Computed values

1. alpha-Al2O3, silver replacing aluminum, charge +1, spin 1/2, about C1 symmetry, nucleus: O with 3 Al at 1.85 to 1.99 Å and 1 Ag at 2.12 Å, 2.12 Å from the atom with the most spin: PBEsol on HSE06 geometries ¹⁷O isotropic hyperfine coupling constant -42.5 MHz, electron–nuclear dipolar coupling constant T for ¹⁷O (A∥ = A_iso + 2T) -37.4 MHz, integrated spin magnetization in the atom's Voronoi volume 0.225 electrons
2. amorphous InGaZnO4 (cooled at 3 K/ps), O atom (bonded to 1 In, 2 Ga and 1 Zn; to 2 Ga and 1 Zn without the defect; 3.83 Å from the defect) at an O vacancy with one H 2.1 Å away (charge -1; as H on metal; the missing O was bonded to 2 In, 1 Ga and 1 Zn; the metals nearest to the vacant site are In at 1.3 Å, In at 2.1 Å, Ga at 2.3 Å, Zn at 2.7 Å and Ga at 3.4 Å): r2SCAN meta-GGA (remark: not checked against measurements; a learned potential made the glass; metals trap two of the electrons, and in HSE06 such forms are almost never as stable as charge +1; without the cell's charged background, about 0.2 eV higher per unit of positive charge; with the core hole its sign may differ) initial-state O 1s core-level binding energy shift relative to the O average in the defect-free film 0.71 eV, initial-state oxygen 1s core-electron binding energy minus that of the same atom without the defect 0.56 eV
3. pristine Cu2O(111), surface Cu atom (bonded to O, and to O of the adsorbate; 0.6 Å below the adsorbate-free surface's top heavy atom) beside intact adsorbed acetic acid, coverage = 0.81/nm2: PBEsol ΔSCF on r2SCAN+rVV10 geometries (remark: its lab check passed, but had no case like this; another termination may be more stable; the surface is metastable, as it has a lower form; includes a rearrangement of the slab; its calibration, in a metal, may not carry over; less sure for a transition metal in a compound) EB(Cu 2p3/2) (adsorbate-free surface E_vac = 0, calibrated to one experimental line) 937.67 eV
4. orthorhombic RhSi [Pnma], dissolved Sn, element-rich limits at μi = μi(pure element) or where a vacancy formation energy reaches zero, other compounds neglected: RPBE on r2SCAN geometries (remark: the same calculation in r2SCAN missed its lab check) equilibrium Ea for Si-vacancy-assisted diffusion from the ground-state site, Rh-rich 2.20 eV, equilibrium activation energy for diffusion by the Si vacancy mechanism, relative to its most stable site (Si-rich limit) 3.78 eV
5. AlN, arsenic replacing nitrogen, spin-polarized, total moment 2 μB at charge state +2 and 1 μB at charge state +1: HISS (remark: the spin is unsure; such values missed their lab check) structural relaxation energy of the q = +2 state from the atomic positions of the q = +1 state 0.71 eV, electron–phonon coupling strength (Huang–Rhys factor) in charge state +2, from the geometry of charge state +1 14, effective harmonic phonon energy of the q = +2 potential energy curve in the +2/+1 configuration coordinate diagram 43 meV, structural relaxation energy of the q = +1 state from the atomic positions of the q = +2 state 0.79 eV, electron–phonon coupling strength (Huang–Rhys factor) in charge state +1, from the geometry of charge state +2 15, effective harmonic phonon energy of the q = +1 potential energy curve in the +2/+1 configuration coordinate diagram 45 meV
6. polar orthorhombic (Pca21) HfO2 with Al on 3.12% of the cation sites, Y on 3.12% of the cation sites and compensating vacancies on 1.56% of the O sites, stress-free, one quasi-random Hf30AlYO63 cell, single domain, axis 1 the long one and 3 along the polarization as counted from fluorite: DFT-LDA (remark: not checked against measurements) second-order elastic constant C44 87 GPa, second-order elastic constant C55 87 GPa, second-order elastic constant C66 127 GPa
7. cubic Au [Fm-3m], Be on Au's site at the coherent twin boundary on (111): r2SCAN (VASP) Q_Bader(Be), site nearest the fault plane 1.5 e, closest beryllium–gold contact at the position nearest the plane of the fault 2.424 Å, Be off-site displacement (site nearest the fault plane) 0.71 Å, beryllium Bader net charge away from the fault (bulk-like site) 1.5 e, shortest nearest-neighbour distance d(Be–Au) at a site remote from the fault 2.425 Å, off-center displacement of Be far from the fault 0.73 Å
8. gas-phase ligand exchange between HfH2(CH3O)2 and SiH4 to form HfH3(CH3O) and SiH3OCH3: r2SCAN-D4//ωB97X-D3(BJ) (remark: not checked against measurements; the saddle lies below the separated products) activation enthalpy ΔH‡ at 298 K for the singlet pathway from isolated reactants 51.8 kJ/mol